Calculated properties

DFT (r2SCAN) gives AgBaHoSe3 (Cmcm, no. 63) (temperature: 300, carriers: holes, doping: 19) an AMSET-calculated p-type mobility at 300 K along the axis with the second-highest mobility of 17 cm²/(V s), a relative contribution of polar optical phonons to hole scattering in the pure crystal at 300 K of 100 %, a 1/τ_POP (holes, pure crystal, 300 K) of 146.3 per ps, a μp from AMSET at 300 K and 10¹⁹ holes/cm³ of 41 cm²/(V s), an electrical conductivity σ computed with AMSET for 10¹⁹ cm⁻³ hole doping at 300 K of 66 S/cm and a (S²σ)_max for hole doping along the highest-PF axis (AMSET, T = 300 K) of 12.6 μW/(cm K²).